First-principles data

| Crystal | Space group | System | Theory | Remark | Result |
|---|---|---|---|---|---|
| 2H-aluminum nitride | - | N monovacancy paired with a S-on-N substitution, charge -1, spin 1/2, about C1 symmetry, nucleus: S with 4 Al at 2.21 to 2.33 Å, part of the defect, 3.46 Å from the atom with the most spin | HSE06 | the sign means little, as η is near 1 | quadrupole coupling eQVzz/h of ³³S -3.14 MHz; field-gradient asymmetry η 0.95 |
| C | Fd-3m | S on C's site next to interstitial C, charge +1, spin 1/2, about C1 symmetry, nucleus: S with 5 C at 1.65 to 1.78 Å, part of the defect, 2.79 Å from the atom with the most spin | PBEsol on HSE06 geometries | - | quadrupole coupling eQVzz/h of ³³S 6.27 MHz; net spin on the atom (in its Voronoi cell) 0.017 electrons |
| 3C-gallium phosphide | - | S-on-P substitution paired with a S-on-P substitution, charge +1, spin 1/2, about C2v symmetry, nucleus: S with 4 Ga at 2.38 to 2.53 Å, part of the defect, 2.53 Å from the atom with the most spin, mean of 2 alike | PBEsol on HSE06 geometries | this charge is never the stable one | quadrupole coupling eQVzz/h of ³³S 4.56 MHz; net spin on the atom (in its Voronoi cell) 0.087 electrons |
| beta-Ga2O3 | C2/m | Fe on Ga's site next to S on O's site, charge +2, spin 5/2, on the O site with 3 Ga at a mean 1.91 Å and the Ga site with 6 O at a mean 2.00 Å, about C1 symmetry, nucleus: S with 1 O at 1.67 Å, 2 Ga at 2.25 to 2.37 Å and 1 Fe at 2.63 Å, part of the defect, 2.63 Å from the atom with the most spin | DD-PBE0 on HSE06 geometries | - | quadrupole coupling eQVzz/h of ³³S -55.2 MHz; net spin on the atom (in its Voronoi cell) 0.050 electrons |